{"formula": "CoGa2O4", "sg": "P4122", "xc": "r²SCAN+U", "largest atomic moment [μB]": 2.59, "magnetisation [T]": 0.00, "lead of parallel spins over the best other order [meV per magnetic atom]": -5}
{"formula": "Magnéli phase V5O9", "sg": "P-1", "xc": "r²SCAN+U", "largest atomic moment [μB]": 1.42, "magnetisation [T]": 0.58, "size of the spin polarisation at Fermi level [%]": 100, "lead of parallel spins over the best other order [meV per magnetic atom]": 10}
{"formula": "hexagonal scandium iridium boride (ScIr3B2)", "sg": "P6/mmm", "xc": "r²SCAN", "remark": "the magnetic order is undecided", "largest atomic moment [μB]": 0.25, "magnetisation [T]": 0.00, "size of the spin polarisation at Fermi level [%]": 0.00, "lead of parallel spins over the best other order [meV per magnetic atom]": -1}
{"formula": "Fe2Co2Ge", "sg": "R-3m", "xc": "r²SCAN", "largest atomic moment [μB]": 2.85, "magnetisation [T]": 1.72, "size of the spin polarisation at Fermi level [%]": 24, "lead of parallel spins over the best other order [meV per magnetic atom]": 133}
{"formula": "orthorhombic calcium molybdenum oxide (Ca3Mo2O7)", "sg": "Cmc21", "xc": "HSE06", "largest atomic moment [μB]": 0.98, "magnetisation [T]": 0.00, "lead of parallel spins over the best other order [meV per magnetic atom]": -102}
{"formula": "orthorhombic MgCoNi intermetallic", "sg": "Amm2", "xc": "r²SCAN+rVV10", "largest atomic moment [μB]": 1.85, "magnetisation [T]": 0.60, "size of the spin polarisation at Fermi level [%]": 41, "lead of parallel spins over the best other order [meV per magnetic atom]": 20}
{"formula": "tetragonal scandium iron germanide (Sc4Fe4Ge7)", "sg": "I4/mmm", "xc": "r²SCAN", "largest atomic moment [μB]": 2.34, "magnetisation [T]": 0.00, "size of the spin polarisation at Fermi level [%]": 0.00, "lead of parallel spins over the best other order [meV per magnetic atom]": -41}
{"formula": "monoclinic rubidium nickel arsenide (RbNiAs)", "sg": "C2/m", "xc": "r²SCAN", "largest atomic moment [μB]": 0.35, "magnetisation [T]": 0.00, "size of the spin polarisation at Fermi level [%]": 0.00, "lead of parallel spins over the best other order [meV per magnetic atom]": -4}